DFT results

When Ce3ZrO8 in P4/mmm is calculated with PBE+U (remark: doubtful), the directionally averaged hole effective mass (harmonic mean) is 1.496 m0.